Computed values

At the r2SCAN level, trigonal TiZr2C3 (space group P-3m1, #164) shows a bulk modulus of 237 GPa.